CdZnSiO4 in Pnma / r2SCAN / calculated electronic band gap 2.8 eV
silver fluorophosphate (Ag2PO3F) in C2/c / r2SCAN / magnetic moment 0.0 μB per atom